1. clean InN(0001) with a 2×2 In-adatom reconstruction, reaction NH2N(CH3)2(g) → NH2* + N(CH3)2* (dissociative adsorption; NH2 goes to the In rest atom and N(CH3)2 to the In adatom) at an adatom and the nearest rest atom (bare In and bare In), 1.30 nm² supercell: transition-state theory on rev-vdW-DF2//r2SCAN+rVV10 (remark: r2SCAN+rVV10 missed its lab check on barriers; its electronic state is in doubt) log₁₀ of the rate of crossing the barrier from the gas, per free site, in s⁻¹, at p = 1 Torr and T = 400 °C 4.7, log₁₀ of the rate of crossing the barrier from the gas, per free site, in s⁻¹, at p = 1 Torr and T = 550 °C 4.0, log₁₀ of the rate of crossing the barrier from the gas, per free site, in s⁻¹, at p = 1 Torr and T = 700 °C 3.6
2. vitreous SnO2, reaction Sn-O + NH3 → Sn-NH2 + H-O of one molecule with one Sn-O bond, one bond chosen for a low-lying TS, d(Sn–O) = 2.01 Å, ∠Sn–O–Sn = 132° and 138° from this bond, 6 O on the attacked Sn, 3 Sn on the leaving O: rev-vdW-DF2 on r2SCAN+rVV10 geometries (remark: not checked against measurements; a learned potential made the glass; other bonds change too; the search is unsure in glasses with a metal) energy of the molecular precursor state relative to the gas-phase molecule plus the empty glass 0.11 eV
3. 2H-phase MoTe2 (P63/mmc) with 1.56% P-for-Te substitution (dopant concentration 4.1×10²⁰ cm⁻³), bulk layered structure, periodically repeated neutral impurities, r2SCAN+rVV10 lattice of the pure host, spin-orbit coupling not included: r2SCAN on r2SCAN+rVV10 geometries (remark: not checked against measurements; its carriers are neither clearly free nor bound) doping-induced conduction band edge shift (aligned at the host cores) 0.026 eV, unfolded spectral weight of the conduction band minimum 97 %, fraction of the conduction band edge state on phosphorus 0.3 %, E_c(minority spin) − E_c(majority spin) 0.014 eV
4. gaseous InCl(NMe2)2, name: chlorobis(dimethylamido)indium: binary-encounter-Bethe (BEB) theory on G0W0 levels//ωB97X-D3(BJ) (remark: not checked against measurements) electron-impact total ionization cross section (TICS) at 70 eV 24.9 Å², electron-impact total ionization cross section (TICS) at 100 eV 24.3 Å², electron-impact total ionization cross section (TICS) at 200 eV 19.4 Å², electron-impact total ionization cross section (TICS) at 500 eV 11.5 Å², electron-impact total ionization cross section (TICS) at 1000 eV 7.02 Å²
5. RhH(CO)4* → RhH(CO)3* + CO* on Rh(111) with 7.9 CO/nm² preadsorbed, supercell area of 1.01 nm²: rev-vdW-DF2 (remark: this method missed its lab check on clean surfaces' barriers; the saddle has no imaginary mode on a rigid slab) transition-state energy relative to the gas-phase reactant -2.52 eV, coverage-induced shift of the transition-state energy from its clean-surface value, both relative to the gas phase 0.92 eV
6. rhombohedral perovskite lanthanum aluminate, chromium dopant on an aluminum site, overall spin moment 2 μB when the defect charge is +1, 3 μB when it is 0: HISS (remark: such values missed their lab check) structural relaxation energy of the q = +1 state from the atomic positions of the q = 0 state 1.05 eV, electron–phonon coupling strength (Huang–Rhys factor) in charge state +1, from the geometry of charge state 0 19, effective phonon frequency ħΩ for charge state +1 in the +1/0 configuration coordinate diagram 50 meV, structural relaxation energy of the q = 0 state from the atomic positions of the q = +1 state 1.11 eV, electron–phonon coupling strength (Huang–Rhys factor) in charge state 0, from the geometry of charge state +1 20, effective phonon frequency ħΩ for charge state 0 in the +1/0 configuration coordinate diagram 50 meV
7. surface reaction H2O_ads → OH_ads + H_ads on Ir(211) with 9.1 × 10¹⁴ cm⁻² of preadsorbed O, supercell area of 1.09 nm²: optB88-vdW//rev-vdW-DF2 (remark: the same calculation in rev-vdW-DF2 missed its lab check on clean surfaces' barriers; the layer has a lower arrangement that the search missed; the search may have missed a lower arrangement of the layer) E_a from the adsorbed reactant 1.40 eV, transition-state energy relative to the gas-phase reactant 0.38 eV, coverage-induced shift of the transition-state energy from its clean-surface value, both relative to the gas phase 0.46 eV
8. a-InGaZnO4 obtained at a quenching rate of 3 K ps⁻¹, O atom (bonded to 2 In and 1 Zn; 2.94 Å from the defect) at an O vacancy with one H 2.4 Å away (charge -1; as H on metal; the missing O was bonded to 2 Ga and 1 Zn; the metals nearest to the vacant site are Zn at 1.4 Å, Ga at 1.4 Å, Ga at 2.0 Å, Zn at 3.4 Å and Zn at 3.7 Å): r2SCAN (remark: such values missed their lab check; a learned potential made the glass; it may ionize in a larger cell; metals trap two of the electrons, and in HSE06 such forms are almost never as stable as charge +1) oxygen-17 quadrupolar coupling C_Q 5.99 MHz, electric-field-gradient (EFG) asymmetry η 0.32
9. Ga7AlAs8 [F-43m], Pt on Al's site, an ordered alloy: HSE06 emission FWHM at 300 K for hole capture in charge state -1 0.19 eV
10. hydroxylated hexagonal La2O3(0001), with 10.0 OH per nm², Cl atom (in ClF, which has no bond to the surface; bonded to F; accepting an H bond from O) of reacted ClF3 (split into ClF2 (on La) and F (on La)), coverage 0.83 per nm²: r2SCAN ΔSCF on r2SCAN+rVV10 geometries (remark: its lab check passed, but had no case like this; one of several forms of this termination; the surface is metastable, as it has a lower form; other products may be lower; a little less sure, as it converged slowly) Cl 2p3/2 BE (vs. E_vac of the adsorbate-free surface, one-point calibration to experiment) 204.83 eV
11. HF2⁻ attack on Zn(OH)(H2O)2–OIn(OH)2(H2O) with Zn–O bond rupture in water (molecular model of indium, gallium, zinc or tin oxides such as IGZO or ITO), microsolvated by 3 extra waters, 1 mol/L etchant, metal binds the entering ligand first: PBE0-D3(BJ)/SMD//B3LYP-D4 (remark: this method missed its lab check; includes the metal's uptake of water; the metal may hold too few waters; forms with a further bridge, which can be much lower, were left out) ΔG_TS1 relative to the sum of the isolated reactants (Zn–F bond making, T = 25 °C) 4.8 kJ mol⁻¹, G_rel of the intermediate after coordination of a new non-water ligand to the metal and before bond cleavage (25 °C, reference: separated reactants) -34.4 kJ mol⁻¹, Gibbs free energy of TS2 (Zn–O bond cleavage) relative to the separated reactants at 25 °C 1.2 kJ mol⁻¹, product-complex free energy at 25 °C, referenced to the free reactants -26.0 kJ mol⁻¹
12. hydroxylated α-Al2O3(0001) (15.3 bridging OH nm⁻²), reaction O-H* + Al2Me6 → O-Al2Me5* + CH4 (first ligand exchange), cell area 1.37 nm²: r2SCAN+rVV10 (remark: not checked against measurements) reaction energy after byproduct desorption, relative to the separated reactants -2.23 eV, reaction energy from separated reactants to separated products at the most favorable site found -2.37 eV, ΔE (separated reactants → adsorbed products, before desorption) -2.47 eV, desorption energy of the gas-phase product 0.24 eV
13. a-InGaZnO (In:Ga:Zn = 3:2:1), O atom (bonded to 1 In and 2 Ga; 3.55 Å from the defect) at interstitial H (charge +1; as a hydroxyl; nearest metals Ga at 2.3 Å, Zn at 2.5 Å, Ga at 2.7 Å, In at 2.7 Å and Ga at 3.0 Å): HSE06 on r2SCAN geometries (remark: such values missed their lab check; a learned potential made the glass) oxygen-17 quadrupolar coupling C_Q 5.65 MHz
14. gas-phase addition MoO2(acac)2 + HCHO → Mo(HCOO)(acac)2(OH), acac: acetylacetonate: ωB97X-D3(BJ) q_Hirshfeld(Mo) in the first reactant 0.93 e, H–C bond length (reacting bond, second reactant) 1.12 Å, Mayer bond order (MBO) of the reactive H–C bond in the second reactant 0.94
15. near-interface O vacancy in Al2O3/Ge(001), 0.6 Å into a-Al2O3 from interface 2 (lower Ge(001)/a-Al2O3 interface), site bonded to 1 Al and 2 Ge: TASK (remark: one site in one model; one charge is only metastable; includes a wider rearrangement of the stack; not converged with the cell's size; the same calculation in HSE06 missed its lab check) thermodynamic charge-state transition energy (0/-2) from the top of the germanium valence band 0.82 eV
16. cubic tantalum [Im-3m], nitrogen interstitial at a screw dislocation with Burgers vector b = 1/2⟨111⟩, Burgers vector b = 1/2⟨111⟩, ξ = ⟨111⟩, linear defect density of 1 per 8.5 Å: RPBE on PBEsol geometries (remark: the same calculation in r2SCAN missed its lab check) binding energy to the dislocation (positive = attractive) 0.34 eV
17. an extra Au atom in amorphous HfSiO4, charge 0, mean over cells' lowest sites: PBEsol on r2SCAN geometries (remark: not checked against measurements; a learned potential made the glass) formation energy in the Au-rich limit (bulk Au reference) 2.76 eV, solution energy relative to a free Au atom -0.97 eV
18. CH3OH* → CH3* + OH* on PF3/Ru(0001) (PF3 precoverage = 2.9 nm⁻²), supercell area of 1.02 nm²: r2SCAN+rVV10//rev-vdW-DF2 (remark: the same calculation in rev-vdW-DF2 missed its lab check on clean surfaces' barriers; the program warned about an electronic state) E_a from the adsorbed reactant 1.69 eV, reverse activation energy relative to the separately adsorbed products 2.66 eV, transition-state energy relative to the gas-phase reactant 0.61 eV, coverage-induced shift of the transition-state energy from its clean-surface value, both relative to the gas phase -0.29 eV
19. baddeleyite (zirconia), nitrogen dopant on an oxygen site adjacent to a germanium dopant on a zirconium site, lowest-energy configuration for each charge state: r2SCAN (remark: not checked against measurements) lowest principal value of the elastic dipole tensor for q = +3, E_F = E_VBM (positive = expansive) -2.6 eV, P_2 (principal elastic dipole components ordered P_1 ≤ P_2 ≤ P_3, positive = expansive), q = +3, E_F = E_VBM 3.6 eV, largest eigenvalue of the defect force-dipole tensor at charge +3, with the Fermi level at the valence band edge (positive when the defect expands the lattice) 6.7 eV
20. amorphous Si2N2O surface bearing 1.7 NH2 groups, 3.4 OH groups and 3.4 NH groups per square nanometer, etch step (*NH)2(*O)SiF + HF(g) + H2O(g) → (*NH)(*O)SiF2 + *NH2 + H2O(g) (HF breaking the Si-N back bond, with H2O as the proton's relay), Si site with initial bond lengths Si–F 1.59 Å, Si–O 1.64 Å, Si–N 1.69 and 1.71 Å, 1.71 Å bond cleaved, 1.18 nm² cell: transition-state theory on r2SCAN+rVV10 (remark: this method missed its lab check on barriers; a higher saddle may lie on the way; a proton is already shared or passed in the adsorbed state; its edge-sharing tetrahedra may be unusually reactive; one patch of a glass that a learned potential made; one site of one small amorphous model; the surface is metastable, as it has a lower form) log₁₀[k(25 °C)/s⁻¹] for reaction from the adsorbed complex -8.6, log₁₀[k(250 °C)/s⁻¹] for reaction from the adsorbed complex 0.1, log₁₀[k(600 °C)/s⁻¹] for reaction from the adsorbed complex 4.6
21. ligand-transfer intermediate in the gas-phase reaction IrCl(CO)3 + Si2H6 → IrH(CO)3 + SiH3SiH2Cl, S = 0, has the new Ir–H bond and the Ir–Cl bond to be cleaved, lacks the other reacting bonds: r2SCAN-D4//ωB97X-D3(BJ) (remark: not checked against measurements) relative enthalpy at 298 K (vs. separated reactants) -55.4 kJ mol⁻¹
22. alpha-cristobalite SiO2 (101) surface carrying 4.9 × 10¹⁴ single silanols/cm², band of the wag of OH2 bonded to La (mixed with the rock of OH2 bonded to La; one mode per cell) at the reacting site before the step La-O-H* + HfCl4 → La-O-HfCl3* + HCl (earlier: LaCp3 binds at O-H and loses Cp as CpH, then H2O replaces the grafted group's Cp with OH, releasing CpH (twice)), 1.6 nm² surface cell: r2SCAN+rVV10 (remark: such values missed their lab check in r2SCAN+rVV10; other bonds also changed, which the equation doesn't show; less sure, as it couples to atoms that were held) harmonic wavenumber 611 cm^-1, harmonic frequency with H replaced by D 447 cm^-1
23. thermal ALD of CuAl2 on Al/Cu-terminated θ-CuAl2(101) from [CuI]3, then Al(CH3)3, doses: 10 Pa for 2 s then 100 Pa for 10 s, with 5 s purges: a mean-field microkinetic model on rev-vdW-DF2 (worse than guessing on published processes) (remark: this model missed its lab check; growth may be false or begin too cold, as the functionals may put it too far downhill; growth from the precursor alone may be false; saturation is unsure, as dense layers rebuild the surface; by-products leave only because the model's crowding weakens their binding; unlimited, CVD-like growth from an endless supply of gas, off the film's composition, with solid C favoured; the co-reactant alone keeps depositing its own metal) net GPC (Al, 400 °C) 3.2 atoms/nm², net GPC (Cu, 400 °C) 0.59 atoms/nm²
24. amorphous ternary oxide containing indium and gallium in a mole ratio of 1 to 2, O atom (of a hydroxyl; neighbours Ga at 1.95 Å (which has 5 O), In at 2.21 Å (5 O); H at 0.985 Å; 0.98 Å from the defect) at interstitial H (charge -1; as a hydroxyl; nearest metals Ga at 2.4 Å, Ga at 2.6 Å, In at 2.6 Å, Ga at 2.7 Å and In at 3.0 Å): HSE06 on r2SCAN geometries (remark: such values missed their lab check; a learned potential made the glass; metals trap two of the electrons, and in HSE06 such forms are almost never as stable as charge +1; the sign means little, as η is near 1) oxygen-17 quadrupolar coupling C_Q 5.31 MHz, electric-field-gradient (EFG) asymmetry η 0.88
25. VN [P-6m2], F trapped at a vacancy of V, F next to 2 V and 4 N: r2SCAN lowest of the three local vibrational mode energies of F (host atoms fixed) 55 meV, F vibrational energy ħω (middle of three modes, frozen host lattice) 60 meV, ħω_max of the three F modes (fixed host) 86 meV
26. amorphous ternary oxide containing gallium and zinc in a mole ratio of 2 to 1, O atom (bonded to 1 Ga and 2 Zn at 1.87 to 1.96 Å), undefected host, quenched structure no. 8: r2SCAN (remark: such values missed their lab check; a learned potential made the glass; the sign means little, as η is near 1) oxygen-17 quadrupolar coupling C_Q -3.81 MHz, electric-field-gradient (EFG) asymmetry η 0.91
27. gaseous NiF(iPr-amd), name: (N,N'-diisopropylacetamidinato)fluoronickel: G0W0@ωB97X-D3(BJ)//ωB97X-D3(BJ) (remark: not checked against measurements) ionisation energy of occupied level 1, counted from the highest, degenerate levels grouped 8.1 eV, ionisation energy of occupied level 2, counted from the highest, degenerate levels grouped 9.4 eV, ionisation energy of occupied level 3, counted from the highest, degenerate levels grouped 10.3 eV, ionisation energy of occupied level 4, counted from the highest, degenerate levels grouped 10.6 eV, ionisation energy of occupied level 5, counted from the highest, degenerate levels grouped 10.7 eV, ionisation energy of occupied level 6, counted from the highest, degenerate levels grouped 10.9 eV
28. polar orthorhombic (Pca21) HfO2 with Ti on 12.5% of the cation sites, (001) film at +2% biaxial strain, one quasi-random Hf28Ti4O64 cell, uniform polarization reversal with the polar and spacer layers swapping roles: r2SCAN+rVV10 (remark: not checked against measurements; the path passes a structure below both polar states) ferroelectric switching barrier 1.2 meV per formula unit
29. RhAl [Pm-3m], He trapped at a vacancy of Rh, He next to 8 Al and 6 Rh: r2SCAN+rVV10 on rescaled r2SCAN geometries (remark: not checked against measurements) interstitial He–vacancy binding energy without zero-point correction (positive = attractive) 4.04 eV, energy released when the vacancy captures an interstitial He atom (positive if exothermic, with r²SCAN zero-point correction) 4.07 eV
30. the reactant complex of the gas-phase reaction Si(CH3)2(N(CH3)2)2 + Si(NH2)(OSiH3)3 → Si(CH3)2(NH2)(N(CH3)2) + Si(OSiH3)3(N(CH3)2), singlet; second reactant: a molecular model of an amino group on oxide; surface modeled: silicon oxynitride: ωB97X-D3(BJ) internuclear distance R(Si–N) for the longer bond formed on going from reactants to products 4.10 Å, silicon–nitrogen Mayer bond order for the longer bond formed during the reaction 0.00
31. decomposition of WF6* to WF5* + F* over silicon-terminated tetragonal WSi2(112) with preadsorbed hydrogen (7.2 atoms/nm²), supercell area of 1.24 nm²: r2SCAN+rVV10//rev-vdW-DF2 (remark: the same calculation in rev-vdW-DF2 missed its lab check on clean surfaces' barriers; the layer rearranges into a higher form than its reference, and a lower one may exist; only an estimate, as no saddle converged) E_a from the adsorbed reactant 0.69 eV
32. amorphous-phase In2O3, O atom (neighbours In at 2.16 Å (which has 5 O), In at 2.17 Å (5 O), In at 2.21 Å (5 O), In at 2.22 Å (6 O)), quenched sample no. 6, free of defects, convolved with a 1 eV broadening function, energies calibrated on the observed peak of ZnO: r2SCAN with half a core hole (remark: not checked against measurements; a learned potential made the glass) O K-edge absorption cross section at the 1st of 4 peaks 1.21 Mb, cross section at the 2nd of 4 maxima in the O K-edge NEXAFS 0.96 Mb, O K-edge absorption cross section at the 3rd of 4 peaks 0.87 Mb, σ_abs at the 4th of 4 O K-edge maxima 0.41 Mb